Computed values

Task: estimate the PBEsol on HSE06 geometries result for a complex of W at the Hf position and an O vacancy defect (WHf–VO) in baddeleyite-type hafnium(IV) oxide (charge 0, spin 1, on the O site with 4 Hf at a mean 2.20 Å, about C1 symmetry, nucleus: W with 6 O at 2.06 to 2.19 Å, part of the defect and with the most spin) (remark: transition-metal guests' couplings missed their lab check; the orbital term is left out, and may be large; the isotropic part lacks core polarization).
Answer: axial ¹⁸³W hyperfine coupling b (A∥ = a + 2b) 8.53 MHz

Task: estimate the HSE06 result for W on In's site next to a vacancy of In in bixbyite In2O3 (space group Ia-3) (charge +1, spin 1/2, on the In site with 6 O at a mean 2.18 Å and the In site with 6 O at a mean 2.19 Å, about C1 symmetry, nucleus: W with 6 O at 1.78 to 2.15 Å, part of the defect, 5.44 Å from the atom with the most spin) (remark: transition-metal guests' couplings missed their lab check; this charge is never the stable one; the isotropic part lacks core polarization; in a test radical the isotropic part was over 25% off the all-electron value).
Answer: axial ¹⁸³W hyperfine coupling b (A∥ = a + 2b) 0.02 MHz

Task: estimate the r2SCAN on HSE06 geometries result for W at the Ga position (WGa) in wurtzite gallium mononitride (charge +2, spin 1/2, about Cs symmetry, nucleus: W with 4 N at 1.91 to 1.94 Å, part of the defect and with the most spin) (remark: transition-metal guests' couplings missed their lab check; the orbital term is left out, and may be large; the isotropic part lacks core polarization; in a test radical the isotropic part was over 25% off the all-electron value).
Answer: axial ¹⁸³W hyperfine coupling b (A∥ = a + 2b) 23.9 MHz